Calculated properties

According to TASK, O interstitial near the amorphous HfO₂/amorphous SiO₂ interface (z = 3.4 Å into a-HfO₂ (z = 0 at interface 2), nearest bonded atoms 2 O at q = +2 and 4 Hf at q = -2) (remark: one site in one model; a metastable level in HSE06; the same calculation in HSE06 missed its lab check) has a (0/-1) charge transition level above the VBM of amorphous HfO₂ of 1.85 eV.